[r2SCAN with half a core hole] amorphous InGaZnO4 (cooled at 3 K/ps), O atom (neighbours In at 2.07 Å (which has 6 O), In at 2.10 Å (5 O), In at 2.18 Å (5 O)), defect-free, quenched sample 2, 1 eV broadening, energy scale calibrated to ZnO's measured peak (remark: such values missed their lab check; a learned potential made the glass): rising-edge energy at 0.25 Mb in the O K-edge absorption spectrum = 531.39 eV, centroid energy of the O K-edge absorption spectrum between 528 and 548 eV = 537.97 eV, O K-edge XAS peak position (1st of 3 peaks) = 533.3 eV, energy position of oxygen K-edge XANES peak 2 of 3 = 535.7 eV, energy of the 3rd of 3 peaks in the O K-edge XAS spectrum = 537.2 eV